Crystal & Symmetry & Functional & Effective mass of electrons [m₀] \\
\hline
CoGeAsO$_6$ & C2/c & r2SCAN+U & 6.70 \\
C$_{14}$H$_{12}$Br$_2$N$_8$O$_4$Pd & P$\bar{1}$ & r2SCAN+rVV10 & 3.40 \\
BaSrAg2P2 & P-3m1 & r2SCAN+rVV10 & 0.83 \\
CsSb$_2$ & C2/m & r2SCAN+rVV10 & 0.21 \\
Tl$_4$BiCl$_7$ & C2/m & r2SCAN+rVV10 & 0.31 \\
LiCuUS$_3$ & Cmcm & r2SCAN meta-GGA & 2.40 \\
NaTl$_2$YCl$_6$ & R$\bar{3}$ & r2SCAN+rVV10 & 0.75 \\
C$_6$H$_2$CdN$_2$O$_4$ & P2$_1$/c & r2SCAN+rVV10 & 4.60 \\
CsPaS$_3$ & Pm$\bar{3}$m & r2SCAN+rVV10 & 3.90 \\
C$_{18}$H$_{20}$N$_2$S$_2$ & P$\bar{1}$ & r2SCAN+rVV10 & 6.00 \\
C$_2$H$_4$O$_2$N$_2$ & P2$_1$/c & r2SCAN+rVV10 & 1.30 \\
YTiO3Br & C2/m & r2SCAN meta-GGA & 6.90 \\